r2SCAN+rVV10, without spin-orbit coupling, over all directions predicts that trigonal Zn₄Ta₂O₉ (P3̄c1) has a me* of 0.57 mₑ.
HSE06 with spin-orbit coupling where it matters, over all directions predicts that triclinic dibasic strontium phosphate (SrHPO₄) (P1̄) has a me* of 0.47 mₑ.
r2SCAN, without spin-orbit coupling, over all directions predicts that monoclinic LiCuMgSiS₄ (P2₁) has a me* of 0.58 mₑ.
r2SCAN+rVV10 predicts that monoclinic PrBr₂Cl (P2₁/m) has a me* of 1.29 mₑ.
r2SCAN+rVV10 predicts that trigonal scandium tellurate (Sc₂TeO₆) (P321) has a me* of 0.96 mₑ.
r2SCAN+rVV10, without spin-orbit coupling, over all directions predicts that As2S5 (Fdd2) has a me* of 0.96 mₑ.
r2SCAN+rVV10, without spin-orbit coupling, over all directions predicts that hexagonal diarsenic trisulfide (As₂S₃) (P6₃cm) has a me* of 0.97 mₑ.
r2SCAN, without spin-orbit coupling, over all directions predicts that orthorhombic carborundum (SiC) (Cmc2₁) has a me* of 0.42 mₑ. Experimentally, SiC (α, wurtzite, P63mc) has an electron mass of 0.6 m_e.
HSE06 with spin-orbit coupling where it matters, over all directions predicts that orthorhombic ordered Ga₀.₅Al₀.₅N (Pmc2₁) has a me* of 0.27 mₑ.
r2SCAN, without spin-orbit coupling, over all directions gives hexagonal calcia (CaO) (P6₃/mmc) a me* of 0.45 mₑ. As measured, CaO (phase not stated) has an electron mass of 0.5 m_e (700 K, Hall mobility).
DFT (r2SCAN) gives tetragonal Pb₂HfO₄ (P4₂/mbc) a me* of 0.55 mₑ.
r2SCAN+rVV10 predicts that rhombohedral Ag₃InF₆ (R3̄) has a me* of 0.52 mₑ.
r2SCAN+rVV10 gives ZnGe4(AsO4)6 (R-3) a me* of 0.41 mₑ.
HSE06 with spin-orbit coupling where it matters, over all directions predicts that BaMg2CdAl2Ge2O10F2 (C2) (carriers: electrons) has a me* of 0.43 mₑ.
r2SCAN+rVV10 gives LaAlTeO6 (P-31c) a me* of 0.73 mₑ.
r2SCAN, without spin-orbit coupling, over all directions predicts that YAgO2 (R-3m) has a me* of 0.65 mₑ.
r2SCAN+rVV10 gives tetragonal VTe₄ (P4/mcc) a me* of 0.48 mₑ.
HSE06 with spin-orbit coupling where it matters, over all directions gives orthorhombic SrGeO₂(OH)₂ (Fdd2) a me* of 0.44 mₑ.
HSE06 with spin-orbit coupling where it matters, over all directions gives delafossite CuScO2 (R-3m) a me* of 0.70 mₑ.
HSE06 with spin-orbit coupling where it matters, over all directions predicts that orthorhombic PoO(TeO₃) (Pca2₁) (carriers: electrons) has a me* of 0.57 mₑ.
r2SCAN, without spin-orbit coupling, over all directions predicts that triclinic Zn₃Be₈GaTe₁₂ (P1) has a me* of 2.31 mₑ.
r2SCAN+rVV10 gives monoclinic CsKAgNbS₄ (C2/c) a me* of 3.93 mₑ.
HSE06 with spin-orbit coupling where it matters, over all directions gives monoclinic SbO(PO₄) (C2/c) a me* of 0.62 mₑ.
r2SCAN, without spin-orbit coupling, over all directions gives magnesium metagermanate ilmenite a me* of 0.37 mₑ.
DFT (r2SCAN) gives monoclinic YSnF₇ (P2₁) a me* of 0.88 mₑ.
r2SCAN, without spin-orbit coupling, over all directions gives orthorhombic LaBiGa₂O₆ (Cmc2₁) a me* of 0.63 mₑ.
r2SCAN+rVV10 gives monoclinic gallium orthoarsenate (GaAsO₄) (P2₁/c) a me* of 0.34 mₑ.
DFT (r2SCAN) gives monoclinic SrGa₄O₇ (C2/c) a me* of 0.38 mₑ.
HSE06 with spin-orbit coupling where it matters, over all directions gives monoclinic Al₄Ge₃O₁₂ (C2/c) a me* of 0.42 mₑ.
r2SCAN+rVV10 gives Cs2Rb3Na2Ag8V5O20 (I222) a me* of 1.45 mₑ.
r2SCAN+U, without spin-orbit coupling, over all directions gives Mg35Mn4GeO40 (C2/m) a me* of 39.91 mₑ.
r2SCAN+rVV10, without spin-orbit coupling, over all directions gives LiMg10O9(OH)F2 (R-3m) a me* of 0.71 mₑ.